## gaseous VOBr2⁺, singlet, cation of: dibromooxovanadium
ωB97M-V//ωB97X-D3(BJ) results
ΔE_elec(triplet − singlet): 0.47 eV

## Si-O bond-breaking reaction of the SiON model cluster Si(NH2)(OH)2-OSiH3 by acid hydrolysis with H3O⁺ as the aqueous etchant, 3 further explicit waters, etchant at 1 mol/L, associative path
DLPNO-CCSD(T)/CBS//B3LYP-D4 plus ωB97M-V/SMD solvation results
remark: this method missed its lab check; probably overstates the barrier, as another protonated group would leave first
effective activation Gibbs energy at 25 °C (maximum rise above the lowest preceding minimum, reactants included): 34.6 kJ mol⁻¹
log10 of the reaction rate per bond in 1/s from the Eyring equation at 25 °C with 1 M etchant: 6.7

## Cu substituting for Al at the Σ5 (310)[001] symmetric tilt grain boundary in CsCl-type NiAl, 1.29 solute atoms per nm²
r²SCAN + Landauer transport results
remark: this method missed its lab check on pure metals' clean boundaries; may not be converged
change in specific resistance relative to the clean grain boundary: -0.028 fΩ m²
specific resistance: 0.546 fΩ m²
⟨R⟩, average electron reflection probability: 35.3 %
Landauer conductance per unit area: 0.6471 ×10¹⁵ S/m²

## HNEtMe adsorbed on bare Si(100), with buckled dimers (p(2×2)), coverage 0.85 per nm², intact
r²SCAN+rVV10 results
Bader net charge on the adsorbed molecule or its fragments: -0.04 e
adsorption-induced vacuum level shift: -1.09 eV